First-principles data

1. Ba$_3$Pt$_4$Sn$_4$ (#217), $\mathrm{Sb_{Sn}}$, with 25% antimony: HISS density of electronic states g(E) within roughly 0.4 eV on either side of the Fermi level 0.413 states/eV per atom
2. TaCo$_4$Ag (#216), $\mathrm{Ag_{Co}}$ (q = 0), 24 atoms/cell: HSE06 density of electronic states g(E) within roughly 0.4 eV on either side of the Fermi level 0.333 states/eV per atom, spin polarisation near the Fermi level 5.30 %, highest spin magnetic moment among all atomic sites 1.964 μB
3. Hf$_3$Te$_2$ (#139), $\mathrm{Mg_{Hf}}$ (13-fold site), sublattice concentration 1/15: r²SCAN+rVV10 density of electronic states g(E) within roughly 0.4 eV on either side of the Fermi level 0.498 states/eV per atom
4. AuInSn (#131), $\mathrm{Ge_{Sn}}$, with 12.5% germanium: PBEsol density of electronic states g(E) within roughly 0.4 eV on either side of the Fermi level 0.359 states/eV per atom
5. Nb$_2$AsP (#8), $\mathrm{Hf_{Nb}}$ (site 3 of 6), with 5.56% hafnium: r²SCAN (remark: doubtful: the k-mesh, or the interpolation on it, may be too coarse) density of electronic states g(E) within roughly 0.4 eV on either side of the Fermi level 0.314 states/eV per atom
6. CuF3 (Im-3), neutral F vacancy, 32-atom cell: HSE06 (remark: doubtful: the cells may be in different spin or electronic states, so their differences needn't come from the stated change) density of electronic states g(E) within roughly 0.4 eV on either side of the Fermi level 0.233 states/eV per atom
7. Au$_7$In$_3$ (#165): vdW-DF3-opt2 density of electronic states g(E) within roughly 0.4 eV on either side of the Fermi level 0.259 states/eV per atom
8. MnPt$_{14}$Pd (#123), $\mathrm{V_{Pt}}$ (q = 0) (site 4 of 5), 32 atoms/cell: HSE06 density of electronic states g(E) within roughly 0.4 eV on either side of the Fermi level 0.731 states/eV per atom, spin polarisation near the Fermi level -22.79 %, highest spin magnetic moment among all atomic sites 4.366 μB
9. IrPt$_2$Ni$_3$Al$_6$ (#99): LDA (remark: doubtful: a reported test of magnetic order or of stability may not show what is said of it) density of electronic states g(E) within roughly 0.4 eV on either side of the Fermi level 0.390 states/eV per atom
10. ZrAuZn$_4$ (#191), $\mathrm{V_{Zn}}$ (q = 0), 36 atoms/cell: r²SCAN density of electronic states g(E) within roughly 0.4 eV on either side of the Fermi level 0.384 states/eV per atom
11. ZrCrAlC (#187): optB88-vdW density of electronic states g(E) within roughly 0.4 eV on either side of the Fermi level 0.633 states/eV per atom, spin polarisation near the Fermi level 22.65 %, highest spin magnetic moment among all atomic sites 1.643 μB
12. Hf$_4$Zr$_3$C$_3$N$_4$ (#8), $\mathrm{B_{C}}$ (site 2 of 3), sublattice concentration 1/9: PBEsol density of electronic states g(E) within roughly 0.4 eV on either side of the Fermi level 0.241 states/eV per atom
13. Hf$_2$TiInC (#123): r²SCAN+D3(BJ)-ATM+SOC density of electronic states g(E) within roughly 0.4 eV on either side of the Fermi level 0.635 states/eV per atom
14. SrAg$_5$Al$_7$ (#44): r²SCAN density of electronic states g(E) within roughly 0.4 eV on either side of the Fermi level 0.234 states/eV per atom
15. Ni2PdCd4 (I4/mmm): r²SCAN density of electronic states g(E) within roughly 0.4 eV on either side of the Fermi level 0.421 states/eV per atom
16. SrCa$_6$ (#148): r²SCAN density of electronic states g(E) within roughly 0.4 eV on either side of the Fermi level 1.324 states/eV per atom
17. Pu$_3$Si$_2$ (#127): BEEF-vdW density of electronic states g(E) within roughly 0.4 eV on either side of the Fermi level 2.817 states/eV per atom, spin polarisation near the Fermi level 79.00 %, highest spin magnetic moment among all atomic sites 5.457 μB
18. Pd$_2$B (#58), $\mathrm{Mg_{Pd}}$, sublattice concentration 1/16: PBEsol density of electronic states g(E) within roughly 0.4 eV on either side of the Fermi level 0.250 states/eV per atom
19. L10 AuCu (P4/mmm), Mo substituting for Cu, 1 in 16: r²SCAN+rVV10 density of electronic states g(E) within roughly 0.4 eV on either side of the Fermi level 0.370 states/eV per atom
20. Ba$_2$Au$_3$Sn$_4$Bi (#115), $\mathrm{V_{Ba}}$ (q = 0), 30 atoms/cell: r²SCAN density of electronic states g(E) within roughly 0.4 eV on either side of the Fermi level 0.381 states/eV per atom
21. Y4CSeS2 (P2/m), P substituting for Se, 25% P: PBEsol density of electronic states g(E) within roughly 0.4 eV on either side of the Fermi level 0.269 states/eV per atom
22. IrRh (#166), $\mathrm{Co_{Ir}}$, sublattice concentration 1/16: r²SCAN+rVV10 density of electronic states g(E) within roughly 0.4 eV on either side of the Fermi level 1.091 states/eV per atom, spin polarisation near the Fermi level -1.93 %, highest spin magnetic moment among all atomic sites 2.050 μB
23. Zr$_2$InAl (#119), $\mathrm{Cd_{In}}$, with 20% cadmium: PBEsol density of electronic states g(E) within roughly 0.4 eV on either side of the Fermi level 0.681 states/eV per atom
24. NbWMo$_2$Si$_8$ (#139): MS2 density of electronic states g(E) within roughly 0.4 eV on either side of the Fermi level 0.227 states/eV per atom